excess argon atom in a-Ta$_{4}$N$_{5}$, in one cell, at the highest saddle of the easiest endless path, with nearby atoms Ta 2.48, Ta 2.49, N 2.59, Ta 2.62, N 2.65, N 2.71 Å away, without zero-point energy by r²SCAN (remark: not checked against measurements; for H in metallic glasses such barriers are mostly above the measured ones; a learned potential made the glass) => E$_{a}$,perm per atom (Ar gas reference) 7.41 eV, activation energy for diffusion 4.04 eV
c-BN, Zn interstitial defect, uncharged by r²SCAN => minimum zinc–nitrogen separation r$_{min}$ 1.80 Å, k$_{stretch}$(Zn–N) for the nearest N 21.5 eV/Å², 2nd shortest Zn-N interatomic distance around Zn 1.81 Å, radial Zn–N force constant k$_{r}$ (2nd closest neighbouring N atom) 20.3 eV/Å², d(Zn–N) for the 3rd nearest N atom 1.83 Å, Zn–N stretching force constant for the 3rd nearest N atom 18.2 eV/Å²
diffusion of the pair of substitutional Cl and a vacancy on Al sites along the Σ3 (112)[1-10] symmetric tilt grain boundary in CsCl-type NiAl by r²SCAN (remark: not checked against measurements; the defect's lowest form includes an antisite, and might come apart; a path might leave an antisite behind; a lower path may exist) => E$_{m}$ along [1$\bar{1}$0] 2.37 eV, E$_{m}$ along [11$\bar{1}$] 2.73 eV, migration barrier along the easiest direction, referenced to bulk 0.21 eV, migration barrier in the easiest direction minus the bulk's, plus the segregation energy -0.95 eV
a-InGaO (In:Ga = 3:1), In atom (bonded to 5 O; 3.77 Å from the defect) at interstitial H (charge +1; as a hydroxyl; nearest metals In at 2.4 Å, In at 2.6 Å, Ga at 2.8 Å, In at 2.8 Å and In at 3.0 Å) by r²SCAN (remark: not checked against measurements; a learned potential made the glass; includes a lasting rearrangement of the glass; without the cell's charged background, about 0.2 eV higher per unit of positive charge; with the core hole its sign may differ) => In 1s binding energy shift without final-state effects, relative to the In average in the defect-free film -0.24 eV, initial-state In 1s core-level shift (CLS) from the same atom's binding energy in the pristine structure -0.20 eV